Simulation summary

According to PBE+D3(BJ), the (001) surface of α-Sn (space group Fd-3m) (6.5 Å film, hydrogen-capped) has an ionization energy of 4.91 eV. According to PBEsol, antifluorite Mg₂Pb (111) (8.0 Å thick film) has an ionization energy of 3.53 eV. According to WC, the (100) surface of MgZn2O3 (space group Cmc21) (9.7 Å film) has an ionization energy of 6.40 eV. At the PBEsol level, zinc-blende SiGe (110) (15.7 Å thick hydrogen-passivated film) shows an ionization energy of 4.39 eV. According to MS2, a sheet of Ge2SeS has an ionization energy of 4.80 eV. At the PBEsol level, NaBeAs (11-20) (space group No. 194) (5.7 Å thick film) shows an ionization energy of 4.53 eV. According to HSEsol, scheelite-type NaO₄I (001) (11.4 Å thick film) has an ionization energy of 9.59 eV. At the PBE level, a sheet of Mo2WS3Te3 (remark: doubtful) shows an ionization energy of 5.80 eV.